{"formula": "wurtzite GaN", "case": "Be–Mn defect pair (Be_i–Mn_Ga), charge +2, spin 2, about Cs symmetry, nucleus: Ga with 4 N at 1.94 to 1.98 Å, 3.15 Å from the atom with the most spin, mean of 2 alike", "xc": "r²SCAN on HSE06 geometries", "nuclear quadrupole coupling constant (NQCC) of gallium-69 [MHz]": 8.65, "spin density integrated over the atom's Voronoi cell [electrons]": 0.003}
{"formula": "β-Ga2O3", "case": "Cl–Ca defect pair (Cl_O–Ca_Ga), charge +1, spin 1/2, on the O site with 3 Ga at a mean 1.91 Å and the Ga site with 6 O at a mean 2.00 Å, about C1 symmetry, nucleus: Ga with 6 O at 1.92 to 2.07 Å, 2.07 Å from the atom with the most spin", "xc": "r²SCAN on HSE06 geometries", "nuclear quadrupole coupling constant (NQCC) of gallium-69 [MHz]": 12.9, "spin density integrated over the atom's Voronoi cell [electrons]": -0.006}